{"compound": "lead magnesium oxide PbMg2O4", "space_group": "Fd-3m", "method": "r2SCAN", "modulus of rigidity (G) [GPa]": 55, "Young's modulus [GPa]": 146}
{"compound": "Ta2CO7", "space_group": "P-1", "method": "r²SCAN+rVV10", "calculated direct band gap [eV]": 2.99}
{"compound": "zirconium titanium chromium germanide ZrTiCr2Ge2", "space_group": "Pmc21", "method": "r2SCAN", "maximum local magnetic moment [μ_B]": 2.83, "saturation magnetisation μ_0M_s [T]": 0.04, "absolute spin polarisation at the Fermi level [%]": 1}
{"compound": "titanium tungsten nitride Ti4W2N7", "space_group": "P-3m1", "system": "no spin", "method": "r2SCAN", "mass density [g/cc]": 8.16, "cohesive energy E_c [eV per atom]": 6.48, "D(E_F) [per eV per atom]": 0.348}
{"compound": "Pt2NiGa intermetallic", "space_group": "I4/mmm", "method": "r2SCAN", "remark": "the magnetic order is undecided", "maximum local magnetic moment [μ_B]": 0.87, "saturation magnetisation μ_0M_s [T]": 0.00, "absolute spin polarisation at the Fermi level [%]": 0.00, "energy of the lowest non-ferromagnetic order relative to the ferromagnetic state [meV per magnetic atom]": -3}
{"compound": "barium gallium titanium oxide BaGa2TiO6", "space_group": "C2/c", "method": "r2SCAN", "mass density [g/cc]": 5.25, "decomposition energy (negative if stable) [meV atom⁻¹]": 49, "cohesive energy E_c [eV per atom]": 5.64}
{"compound": "titanium oxide Ti2O3", "space_group": "C2/m", "method": "r²SCAN+U", "E_f [eV per atom]": -3.14, "experimental value": "Ti2O3 (β, R-3c): formation enthalpy -1520.9 kJ/mol (298 K)"}
{"compound": "Ti2W5Fe6 intermetallic", "space_group": "R-3m", "method": "r2SCAN", "maximum local magnetic moment [μ_B]": 2.22, "saturation magnetisation μ_0M_s [T]": 0.00, "absolute spin polarisation at the Fermi level [%]": 0.00, "energy of the lowest non-ferromagnetic order relative to the ferromagnetic state [meV per magnetic atom]": -47}
{"compound": "Sc3Hf2Co2Pd4In2Sb3", "space_group": "I-4m2", "method": "r²SCAN+rVV10", "magnetization M [Bohr magnetons per atom]": 0.00}
{"compound": "Cu3VO6", "space_group": "C2/m", "method": "r2SCAN", "magnetization M [Bohr magnetons per atom]": 0.40}
{"compound": "lead zirconium oxide PbZr2O2", "space_group": "I4/mmm", "system": "(105) face", "method": "r2SCAN", "surface energy σ [J/m2]": 1.02}
{"compound": "Ge2TeS6", "space_group": "C2", "method": "r²SCAN+rVV10", "average volume per atom [A^3/atom]": 24.9}
{"compound": "hafnium zirconium carbide HfZr4C4", "space_group": "C2/c", "method": "r2SCAN", "average volume per atom [A^3/atom]": 14.5}
{"compound": "SrSc3As3", "space_group": "Pnma", "method": "r2SCAN", "E_f [eV per atom]": -1.23}
{"compound": "Rb2CuVO4", "space_group": "Pnma", "method": "r2SCAN", "calculated direct band gap [eV]": 2.45}
{"compound": "VCo7", "space_group": "P-6m2", "method": "r2SCAN", "magnetization M [Bohr magnetons per atom]": 1.12}